First-principles data

ωB97M-V//r²SCAN+rVV10 gives GaMe3 adsorbed on α-cristobalite SiO2(101) with 4.9 Cl per nm² (coverage 0.61 per nm², reacted: split into GaC2H6Cl (with Cl from the surface, unbound) and CH3 (on Si), 1 Ga-C bond opened) (remark: not checked against measurements; other products may be lower) a reaction energy for chemisorption from the gas, with reaction at the surface (negative = exothermic) of -1.23 eV.

r²SCAN gives a Sc substitutional on Hf complexed with a Si substitutional on Hf in baddeleyite-type HfO2 (charge -2, C1 symmetry, local vibrational mode: the highest of 2, mainly a stretch of O-Si) (remark: its lab check passed, but had no case like this) a ²⁸Si→³⁰Si isotope shift of the harmonic frequency for the defect's Si atom of -4.8 cm^-1 and a ¹⁶O → ¹⁸O isotope shift of the harmonic frequency for an O atom 1.65 Å from the defect Si atom of -35.6 cm^-1.